Calculated properties

N12 predicts that Fe<sub>2</sub>Co<sub>2</sub>Al<sub>3</sub>Si [P4/mmm, tetragonal] (P4/mmm order with 17% unlike pairs) (remark: doubtful: it includes the strain energy of another functional's geometry) has an E − E(P4/mmm order, 8% unlike pairs) of 32.92 meV per atom.